Computed values

BaReOs3Si4 (Cm) (gap: HSE06) was studied in Meep, on r2SCAN, where its mask's best-focus shift between two pitches equals 5.8 nm and its photomask dense-line image contrast equals 96.6 %.
Ta5Sn2Ge (I4/mcm) (gap: HSE06) was studied in Meep, on r2SCAN, where its mask's best-focus shift between two pitches equals 5.4 nm and its photomask dense-line image contrast equals 96.7 %.
BaIr2Sn2 (P4/nmm) (gap: HSE06) was studied in Meep, on r2SCAN, where its mask's best-focus shift between two pitches equals 6.0 nm and its photomask dense-line image contrast equals 97.9 %.
YIrCu (Imma) (gap: HSE06) was studied in Meep, on r2SCAN, where its mask's best-focus shift between two pitches equals 9.6 nm and its photomask dense-line image contrast equals 94.2 %.
Within Meep, on r2SCAN, ReB3 (P-6m2) (gap: HSE06) is found to have a mask's best-focus shift between two pitches of 6.2 nm and a photomask dense-line image contrast of 98.8 %.